First-principles data

(101̄0) Sr₂Ni₃ surface (P3̄m1), 3.5 Å film by HSE06 hybrid DFT -> electronic density of states near the Fermi level (within about 0.2 eV) 0.463 states/eV per atom, spin polarization near the Fermi level 16.97 %, maximum site-projected spin moment 0.909 μB
(101̄1) SrMg₂F₆ surface (P3̄1m), 13.6 Å film by HSE06 hybrid DFT -> calculated band gap 8.3 eV
O1-NiO₂, Pd incorporated on the Ni sublattice, 1 in 18 by rVV10 -> calculated largest eigenvalue gap in the neighborhood of the Fermi level 0.690 eV, calculated E_gap (HOMO-LUMO) 0.690 eV
(101̄0) MgZn₂O₃ surface (P3̄m1), 10.4 Å film by HSE12s (remark: doubtful: it includes the strain energy of another functional's geometry) -> surface energy per unit area 2.6 J/m²
MgIrZn₂ (I4̄m2), Cd incorporated on the Mg sublattice, 1 in 9 by vdW-DF2 -> electronic density of states near the Fermi level (within about 0.4 eV) 0.415 states/eV per atom
CaAgRhH6 (F-43m), neutral H vacancy, 72-atom cell by HSE06 hybrid DFT -> calculated largest eigenvalue gap in the neighborhood of the Fermi level 0.837 eV, calculated E_gap (HOMO-LUMO) 0.825 eV, total spin magnetic moment of the cell 1 μB, maximum site-projected spin moment 0.191 μB
CuC₄N₂H₄Cl₂ (C2/m), atomically thin sheet, 2 layers by r2SCAN+D3(BJ) -> ionization potential 5.9 eV
(110) Au₂Al surface (Fm3̄m), 17.0 Å film by rev-vdW-DF2 -> electron work function 4.9 eV
ZrSn₄S₆Se₄ (P3m1), N incorporated on the S sublattice (site 4 of 6), 1 in 18 by r2SCAN+rVV10 -> total spin magnetic moment of the cell 1 μB, maximum site-projected spin moment 0.775 μB
Au₂Zn₃Sn₂ (P6₃/mmc), In incorporated on the Sn sublattice, 1 in 12 by MS0 (remark: doubtful: it includes the strain energy of another functional's geometry) -> ΔE_sub -0.4 eV
BaCrS₃ (P6₃/mmc), vanadium incorporated on the Cr sublattice, 1 in 6 by DFT (PBEsol) -> length of lattice vector a 6.583 Å, c-axis lattice parameter 5.501 Å, average distance from the impurity site to the 6 nearest atoms 2.338 Å, relative variation of the volume per atom 0.412 %
Pt₅Ni (Cmmm) by optB86b-vdW -> total magnetic moment per atom 0.2 μB/atom